First-principles data

HSE06 gives Ca₂ZrTiSi₂O₁₀ (P1̄) a theoretical least direct gap of 5.09 eV.